With PBEsol, we obtain for NiAuAl4 (space group P3m1) (on the lattice of NiCuAl4) (remark: doubtful) a density of states within about 0.2 eV of the Fermi level of 0.313 states/eV per atom.
Calculations on Al2Au2Co (space group No. 139) with PBEsol yield a volume of 15.1 Å³ per atom.